Crystal; Symmetry; Case; Method; Remark; Result
Ta; Im-3m; tin replacing tantalum at the pure edge (1/2)⟨111⟩ dislocation, Burgers vector b = 1/2⟨111⟩, ξ = ⟨112⟩, glide on (110), linear defect density of 1 per 8.0 Å; DFT (PBEsol); -; "distance between Sn and its closest neighboring atom at the core 2.86 angstrom; Löwdin Q(Sn), core site -0.36 e; separation between the most favourable binding site and the centre of the dislocation core 1.9 angstrom; ΔV/V (Voronoi) of its most favorable site in the clean core 11.5 %"
Mo; Im-3m; Sn on Mo's site at the 1/2⟨111⟩ 71° mixed dislocation, Burgers vector 1/2⟨111⟩, line along ⟨111⟩, glide plane (110), one defect per 8.1 Å of line; DFT (PBEsol); -; "shortest interatomic distance to Sn in the bulk crystal 2.77 angstrom; Löwdin charge of Sn in the bulk -0.36 e"
additional tin atom in the amorphous AlN matrix; -; net charge 0, mean of per-cell minimum-energy sites; r2SCAN meta-GGA; "this method missed its lab check; a learned potential made the glass"; first-neighbour distance of the Sn atom 2.18 angstrom
excess Sn atom dissolved in fluorosilicate glass (SiOF) at 7% F; -; net charge +1, mean of per-cell minimum-energy sites; r2SCAN meta-GGA; "this method missed its lab check; the glass is a bond-switching model"; first-neighbour distance of the Sn atom 2.48 angstrom
Ge; Fd-3m; Ge-site Sn impurity at the 90-degree Shockley partial dislocation, Burgers vector 1/6⟨112⟩, line along ⟨110⟩, glide plane (111), core structure: glide set, with the single-period reconstruction, one defect per 16.1 Å of line; r2SCAN meta-GGA; -; "nearest-neighbor distance of Sn at the dislocation core, charge state 0 2.61 angstrom; q_Löwdin(Sn) at the dislocation core, defect charge q = 0 0.25 e; core-centre distance of the minimum-energy site, charge 0 3.5 angstrom; Voronoi excess volume, before segregation, of its most favourable core site at charge 0 7.0 %"
an extra Sn atom in amorphous Al2O3; -; charge +3, mean over cells' lowest sites; r2SCAN meta-GGA; "this method missed its lab check; a learned potential made the glass"; first-neighbour distance of the Sn atom 2.04 angstrom
a-SiOₓ, x = 1.5, with a single Sn interstitial; -; net charge +1, mean of per-cell minimum-energy sites; r2SCAN meta-GGA; "this method missed its lab check; the glass is a bond-switching model"; first-neighbour distance of the Sn atom 2.35 angstrom
Si; Fd-3m; Si-site Sn impurity at the Frank partial bounding an extrinsic stacking fault, Burgers vector 1/3⟨111⟩, line along ⟨110⟩, fault plane (111), core structure: 5/7 ring, with every atom fourfold, one defect per 15.4 Å of line; r2SCAN meta-GGA; -; "d_min(Sn–X) in bulk, X = any neighboring atom, charge state 0 2.53 angstrom; net charge on the tin atom from Löwdin population analysis, for the bulk defect with total charge 0 0.17 e; bulk defect relaxation volume (q = 0) 11.8 Å^3"